[HSE] neighboring Al–vacancy pair in HfO2 (4-fold vacancy site, Δμ(O) = −3 eV): relaxation energy of the first electron = 1.42 eV, optical depth of the first electron = 3.11 eV